Computed values

hybrid DFT (HSE06) predicts that AuSc4Se3 in P2/c, No. 13 has a theoretical band gap of 0.00 eV. DFT (r2SCAN) gives the (100) surface of MgYSn2 in I4/mmm (9.0 Å film) (remark: doubtful) an electronic DOS in a window of about ±0.2 eV centered on the Fermi energy of 0.660 states/eV per atom. TASK gives a neutral vacant titanium site (Va_Ti) (8-fold site) in Ti5Te8 in C2/m, No. 12 (26 atoms per supercell) an electronic DOS in a window of about ±0.4 eV centered on the Fermi energy of 0.617 states/eV per atom. DFT-LDA gives a neutral vacant selenium site (Va_Se) in ScYCSe in P63mc, No. 186 (32 atoms per supercell) an electronic DOS in a window of about ±0.4 eV centered on the Fermi energy of 0.272 states/eV per atom. r2SCAN-L predicts that a thin film exposing the (11-20) face of ZnBaGe (~9 Å thick) has an electron affinity χ of 2.81 eV. hybrid DFT (HSE06) predicts that copper at the silver position (Cu_Ag) in AgW4 in I4/m, No. 87 (on 1 of 5 sublattice sites) has an electronic DOS in a window of about ±0.4 eV centered on the Fermi energy of 0.559 states/eV per atom. DFT (PBEsol) predicts that NiCu11Hf4 in Cm, No. 8 has a ΔEf of -0.17 eV atom⁻¹. hybrid DFT (HSE06) predicts that a neutral zinc antisite on the rhodium site (Zn_Rh) in ZnRh3Ca2 in R-3m, No. 166 (24 atoms per supercell) has an electronic DOS in a window of about ±0.4 eV centered on the Fermi energy of 0.397 states/eV per atom. hybrid DFT (HSE06) predicts that Mn4GaC2As in P-6m2 has a theoretical band gap of 0.00 eV. PET-OMat-S (machine-learned potential) gives CoMn8 in I4/mmm, No. 139 (remark: not the ground state) a min. optical phonon freq. at Γ (imag. as negative) of 133.0 cm⁻¹. HISS gives a neutral copper antisite on the niobium site (Cu_Nb) (next to 1 Cu and 13 Nb) in CuNb3 in P4/nmm, No. 129 (32 atoms per supercell) an electronic DOS in a window of about ±0.4 eV centered on the Fermi energy of 0.626 states/eV per atom. DFT (r2SCAN) predicts that Mg2SbAsTe4Br2 in Cm, No. 8 (remark: doubtful) has a directionally averaged hole effective mass (harmonic mean) of 0.453 m0. DFT (r2SCAN) gives gallium at the zinc position (Ga_Zn) (site 3 of 5) in Zn5MgS5Se in Pm, No. 6 (on 1 of 20 sublattice sites) a length of lattice vector a of 6.728 Å, a b lattice parameter of 3.890 Å, a c-axis lattice parameter of 9.528 Å, an avg. dopant–NN distance (4 neighbors) of 2.435 Å and a ΔV/V (per-atom volumes) of 0.975 %. vdW-DF3-opt1 predicts that the (110) surface of SrCuGe in I41md (7.6 Å film) has an electronic DOS in a window of about ±0.2 eV centered on the Fermi energy of 0.679 states/eV per atom. DFT-LDA gives CuIrZr in Cmcm, No. 63 an electronic DOS in a window of about ±0.2 eV centered on the Fermi energy of 0.584 states/eV per atom. DFT (PBEsol) gives the (11-20) face of B5PAs3Sb in R3m, No. 160 (5.1 Å thin film) a work function of 5.47 eV. HSE03 predicts that the (10-10) face of Co2Fe7 in P-3m1, No. 164 (3.4 Å thin film) (remark: doubtful: it includes the strain energy of another functional's geometry) has a surface energy γ of 2.39 J m⁻². DFT (r2SCAN) predicts that aluminum at the germanium position (Al_Ge) (site 2 of 3) in Ni6ZrGe6 in P-31m, No. 162 (on 1 of 18 sublattice sites) has an electronic DOS in a window of about ±0.4 eV centered on the Fermi energy of 0.610 states/eV per atom. DFT-LDA predicts that the (1 1 0) face of ordered YIn0.2Al0.8 in P4/mmm, No. 123 (10.1 Å thin film) has a work function of 3.60 eV. DFT (r2SCAN) predicts that oxygen at the sulfur position (O_S) in La8AsTe4S3 in R-3m, No. 166 (on 1 of 6 sublattice sites) has an electronic DOS in a window of about ±0.4 eV centered on the Fermi energy of 0.441 states/eV per atom. DFT (r2SCAN) predicts that a (100) film of CaAu2Si2 (about 11 Å thick, with Cu for the outermost Au) has an electronic DOS in a window of about ±0.2 eV centered on the Fermi energy of 0.396 states/eV per atom. r2SCAN+rVV10 gives nickel monoxide in I4/mmm, No. 139 a magnetic moment of 1.00 μ_B/atom. HLE17 gives a neutral iridium antisite on the silicon site (Ir_Si) in Ir2LaGeSi in I4mm, No. 107 (25 atoms per supercell) an electronic DOS in a window of about ±0.4 eV centered on the Fermi energy of 0.644 states/eV per atom. hybrid DFT (HSE06) predicts that a neutral vacant aluminum site (Va_Al) in Al3CuLa2 in P63/mmc, No. 194 (36-atom supercell, elemental reference states) (remark: doubtful: it includes the strain energy of another functional's geometry) has a formation energy E_f of 2.00 eV.